First-principles data

| Crystal | Symmetry | Case | Theory | Remark | E_surf [J/m2] |
|---|---|---|---|---|---|
| Ba3(AsO4)2(01-15) surface | R-3m, no. 166 | - | r²SCAN | - | 0.65 |
| Cs2PtTe2(110) surface | Immm, no. 71 | - | r2SCAN+rVV10 | - | 0.29 |
| InPbBi(11-20) surface | P63mc, no. 186 | - | r2SCAN+rVV10 | - | 0.46 |
| NiPdS3(001) surface | P21/m, no. 11 | NSP calculation | r2SCAN+rVV10 | - | 0.15 |
| YMgHf2N4 | Imma | (110) surface | r²SCAN | - | 1.34 |
| TiWO4(010) surface | Cmmm, no. 65 | - | r2SCAN+rVV10 | - | 1.32 |
| Sr2Ir3Sb(0001) surface | R-3m, no. 166 | - | r²SCAN | - | 0.74 |
| RbKPt(100) surface | Pnma, no. 62 | - | r2SCAN+rVV10 | - | 0.36 |
| Cr3Ga(100) surface | Fm-3m, no. 225 | - | r²SCAN | - | 1.92 |
| FeAlO2(OH)2(001) surface | Pmn21, no. 31 | - | r2SCAN+rVV10 | may be polar | 1.22 |
| BaIn2Se2(01-18) surface | R-3m, no. 166 | - | r2SCAN+rVV10 | - | 0.37 |
| Zr2NiOsSb2(001) surface | P-4m2, no. 115 | NSP calculation | r²SCAN | may be polar | 1.79 |
| Sr2HgAs2(010) surface | Cmc21, no. 36 | - | r2SCAN+rVV10 | - | 0.83 |
| TiSi39C40(201) surface | Pm, no. 6 | - | r²SCAN | may be polar | 3.66 |
| Cs5KTi2O7(011) surface | Pc, no. 7 | - | r²SCAN | - | 0.33 |
| Y2CS(10-11) surface | P63/mmc, no. 194 | - | r²SCAN | may be polar | 1.41 |